First-principles data

Ba3GaN3 (No. 176) was studied in r²SCAN, where its dominant Raman mode frequency equals 111 1/cm, its area percentage of the strongest Raman peak equals 43, its differential Raman cross section per unit volume of the strongest line equals 4900 ×10⁻⁹ per cm per sr, its Raman efficiency (total) equals 11000 ×10⁻⁹ per cm per sr and its average high-frequency dielectric constant ε∞ equals 6.81.